DFT results

formula	case	theory	remark	result
polar Pca2₁ phase of ZrO2 with 3.12 cat.% Mg and compensating vacancies on 1.56% of O sites	single-domain (001) epitaxial film at -1% in-plane biaxial strain, single Zr31MgO63 SQS, 1 ∥ long axis, 3 ∥ polarization defined relative to the fluorite phase	PBEsol	not checked against measurements	effective piezoelectric coefficient d33,f of a clamped film along the film normal -2.76 pm/V
aqueous reaction H3PO4 + Hf(OH)3(OAl(OH)2(H2O)) → P(O)(OH)2(OHf(OH)3) + Al(OH)3(H2O)	1 molar in pure water, molecules treated as undissociated, explicit solvent omitted	DLPNO-CCSD(T)/CBS//B3LYP-D4 plus ωB97M-V/SMD solvation	checked against only a few measurements	G(products) − G(reactants) at 25 °C -10.8 kJ mol⁻¹
Ta-terminated rock-salt TaN(111) barrier layer of 7 atomic planes between bcc Mo(110) leads	stacking sequence from the bottom, 6:5:6 surface-cell match, coherency strain at most 0.9%, relative azimuthal rotation of close-packed rows between neighbours 19° then 19°	r²SCAN	this method missed its lab check; an idealized interface	Wad between the TaN and the upper Mo 5.21 J/m^2
Al(N)3 dangling-bond defect near the interfaces of Si3N4 with the polar faces of Al0.25Ga0.75N	0.7 Å into the Al0.25Ga0.75N from interface 1, the metal face, (0001), of Al0.25Ga0.75N against Si3N4, total charge 0, reaction: among the atoms of Al-H + HF, a step that breaks Al-H and N-H and forms H-H	r²SCAN	one path at one site in one model; a more direct path may be much lower; not checked against measurements	forward barrier height 0.30 eV; activation energy of the reverse reaction 0.49 eV
N on O's site in amorphous In-Ga oxide (In:Ga = 3:1)	charge 0, with N bonded to Ga at 1.89 Å, In at 2.25 Å, In at 2.27 Å	r²SCAN	a learned potential made the glass	Bader charge of that N -1.11 e
gas-phase dissociation MoO2(OMe)⁺ → MoO(OMe)⁺ + O	-	ωB97M-V//ωB97X-D3(BJ)	not checked against measurements	dissociation energy at 0 K 5.08 eV
an O vacancy near the interface of amorphous HfO2 on amorphous Al2O3	1.9 Å into the amorphous Al2O3 from interface 2, at a site bonded to 3 Al + 1 Hf	HSE06	one site in one model; a nearby site is lower; a lower state of another sort isn't counted; not converged with the cell's size; a lower structure may be missing; this method missed its lab check	(+2/0) charge transition level above the VBM of amorphous HfO2 3.78 eV; (+2/0) charge transition level below the CBM of amorphous HfO2 1.78 eV; (+2/0) charge transition level above the VBM of amorphous Al2O3 3.61 eV; (+2/0) charge transition level below the CBM of amorphous Al2O3 1.83 eV
CH4/Ru(10-15)	-	detailed balance with unit sticking on rev-vdW-DF2	this method missed its lab check on binding energies	log10 k_des(200 °C) in s⁻¹ 10.8; log10 k_des(300 °C) in s⁻¹ 11.3; log10 k_des(400 °C) in s⁻¹ 11.5
amorphous HfO2 film surface with an areal OH density of 6.7/nm²	reaction O-H* + HfCp(NMe2)3 → O-Hf(C5H5)(NMe2)2* + HNMe2 (HfCp(NMe2)3 = (cyclopentadienyl)tris(dimethylamido)hafnium) at a full inhibitor layer of butanethiol (bound by BuSH + OH* → C4H9S* + H2O; 3.3 per nm²), less one molecule per cell,, 1.19 nm² supercell	HSE06-D3(BJ)//r²SCAN+rVV10	not checked against measurements; an unconfirmed saddle; one patch of a glass that a learned potential made	transition-state energy relative to the separated reactants -0.69 eV; ETS − EIS, with the adsorbed state as initial state (IS) 0.21 eV; TS energy on the inhibited surface relative to that on the uninhibited surface, each at its best site 1.06 eV
Ir(111), with a quarter layer of O in fcc hollows (2×2)	surface O atom (bonded to Ir, and to C of the adsorbate; 0.8 Å above the adsorbate-free surface's top heavy atom) beside reacted dicobalt hexacarbonyl tert-butylacetylene (split into C10H10Co2O4 (on Ir), CO (on Ir and O) and CO2 (with O from the slab, with no bond to the surface)), coverage 0.98 per nm²	r²SCAN+rVV10	other products may be lower	internuclear distance of the oxygen-iridium bond 2.07 angstrom; oxygen–carbon bond distance to the adsorbate 1.30 angstrom
the aqueous half-reaction [VO(OH)2(H2O)2] + H2O + H⁺ + e⁻ ⇌ [V(OH)3(H2O)3]	-	r²SCAN-D4/SMD//B3LYP-D4 with 12 explicit outer waters	the method's mean absolute error on like measurements is 0.30 V	standard electrode potential vs SHE -0.02 V
(101)-oriented alpha-cristobalite SiO2 with 4.9 Q3 Si-OH surface sites per nm²	band of the O-H stretch of OH bonded to Hf and Si (one mode per cell) at the reacting site before the step Hf-O-H* + SiCl4 → Hf-O-SiCl3* + HCl (earlier: HfCl4 binds at O-H and loses Cl as HCl, then H2O replaces the grafted group's Cl with OH, releasing HCl (three times)), cell area 1.6 nm²	PBEsol	such values missed their lab check in r2SCAN+rVV10	harm. freq. 3541 cm⁻¹
Pbca ZrO2 with 3.12% Sn cation-site substitution and 3.12% uncompensated O-site vacancies	stress-free, Zr31SnO62 SQS supercell, one configuration	HSE06 on r²SCAN+rVV10 geometries	not checked against measurements	calculated bandgap (counting any defect levels) 1.91 eV
bimolecular gas-phase exchange MoO2Cl2 + AlH(CH3)2 → MoH(O)2Cl + Al(CH3)2Cl	-	transition-state theory with Eckart tunneling on ωB97M-V//ωB97X-D3(BJ)	not checked against measurements; in ωB97M-V at 300 °C it's limited by collisions, so only an upper bound; overstated, as the saddle lies below the reactants	log₁₀ reaction probability per collision (100 °C, high-pressure limit) 0.0; log₁₀ reaction probability per collision (200 °C, high-pressure limit) 0.0; log₁₀ reaction probability per collision (300 °C, high-pressure limit) 0.0; log₁₀ reaction probability per collision (400 °C, high-pressure limit) 0.0
Si4O5N2 film on the Si(001) substrate	interstitial H (charge +1; 8.0 Å into the Si from the interface; nearest its centre are H at 0.0 Å, Si at 1.6 Å and Si at 1.6 Å) in a stack	PBEsol on HSE06 geometries	atoms' shifts narrowly missed their lab check; one small model of the interface	average initial-state Si 2p BE shift due to the defect for 2 atoms 1.6 Å from its center 0.90 eV; defect-induced initial-state ΔEB(Si 2p) for one atom at a distance of 2.9 Å from the defect center 0.35 eV; average initial-state Si 2p BE shift due to the defect for 2 atoms 3.0 Å from its center 0.35 eV; average initial-state Si 2p BE shift due to the defect for 3 atoms 3.2 Å from its center 0.37 eV; average initial-state Si 2p BE shift due to the defect for 4 atoms 3.8 Å from its center 0.31 eV; average initial-state Si 2p BE shift due to the defect for 2 atoms 4.0 Å from its center 0.29 eV
NiSi (MnP prototype), (111) twin boundary, F interstitial	one solute per 1.14 nm² of boundary area	PBEsol	not checked against measurements	segregation energy at the most stable site, relative to an interstitial site in bulk NiSi (negative = favourable) -1.52 eV